Formula & System & Method & Remark & Result \\
\hline
fluorinated bixbyite In2O3(111), with 3.4 bridging F per nm² & surface unit cell of 1.78 nm² & HSE06//r2SCAN+rVV10 & - & valence band maximum of the slab's upper half relative to vacuum -7.94 eV; vacuum-referenced CBM projected on the upper half of the slab -5.20 eV \\
reaction Ru(dmbd)(CO)3(g) + 6 Al(CH3)3(g) → RuAl6(s) + dmbd(g) + 3 CO(g) + 18 CH3(g) & dmbd: 2,3-dimethylbutadiene & optB88-vdW//rev-vdW-DF2 & this method missed its lab check, putting depositions too far uphill & reaction energy without zero-point or thermal corrections 32.91 eV; reaction free energy ΔG(T = 200 °C, p$_i$ = 1 bar for each gas) 21.68 eV; reaction free energy ΔG(T = 300 °C, p$_i$ = 1 bar for each gas) 19.70 eV; reaction free energy ΔG(T = 400 °C, p$_i$ = 1 bar for each gas) 17.73 eV \\